Simulation summary

Q: What does r²SCAN+rVV10 give for Rb₂KAgO (space group P4/mmm, no. 123)?
A: The shortest K–O bond length is 2.62 angstrom, the shortest Rb–O bond length is 2.77 angstrom and the shortest Rb–Ag bond length is 3.81 angstrom.

Q: What does r²SCAN+rVV10 give for AlPSe₂S₂ (space group P1, no. 1)?
A: The shortest P–S bond length is 2.06 angstrom, the shortest P–Se bond length is 2.21 angstrom and the shortest Al–S bond length is 2.28 angstrom.

Task: estimate the r²SCAN+rVV10 result for RbCuVTe₃ (space group P2₁/m, no. 11).
Answer: shortest Cu–Te bond length 2.54 angstrom, shortest V–Te bond length 2.69 angstrom and shortest Rb–Te bond length 3.59 angstrom

Task: estimate the r²SCAN+rVV10 result for Cs2TiI6 (space group Fm-3m).
Answer: shortest Ti–I bond length 2.76 angstrom and shortest Cs–I bond length 4.04 angstrom